At the PET-MAD-S 1.6 (machine-learned potential) level, Al₂GaInSb₄ (R3m) (remark: without LO-TO splitting) shows a highest phonon wavenumber at q = 0 (without LO–TO splitting) of 319 cm^-1.
At the HSE06@PBE level, the (1 0 0) surface of CdPb₃Te₄ (C2/m) (thickness t = 7.3 Å) shows a VBM depth below vacuum of 4.48 eV.
At the DFT (PBE) level, lead incorporated on the aluminum sublattice (PbAl) (site 4 of 5) in Al₅GaAs₆ (Cm) (6.67% Pb-doped) (remark: doubtful) shows a net spin magnetization integrated over the cell of 0.248 Bohr magnetons and a maximum site-projected spin moment of 0.024 Bohr magnetons.
According to DFT (PBEsol), the (112̄0) surface of Nb₂CN (R3̄m) (thickness t = 4.7 Å) has a D(E) averaged from about 0.2 eV below to about 0.2 eV above EF of 0.581 states/eV per atom.